With r²SCAN+rVV10, we obtain for LaLiOTe (#129) a mass per unit volume of 5.62 g/cm^3, a ΔE vs. competing phases of -2 meV/atom and a cohesive energy of the solid of 5.33 eV per atom.